Compound; Space group; Theory; Shear modulus μ [GPa]; E-modulus [GPa]
orthorhombic Pt₃Pb₂; #62; r2SCAN; 21; 60
Ba3PtO4; I4/mmm; r2SCAN; 33; 89
hexagonal BaAuAs; #194; r2SCAN; 34; 85
tetragonal Al₂VO₄; #91; r2SCAN; 109; 280
hexagonal Hf₂Ti₂Nb₂CdB₁₀O₂; #187; r2SCAN; 100; 249
hexagonal CdAs₂O₆; #193; r2SCAN+rVV10; 57; 152
Sr2TmSbO6; P21/c; r2SCAN; 84; 213
CaAlGeN3; Cc; r2SCAN; 50; 133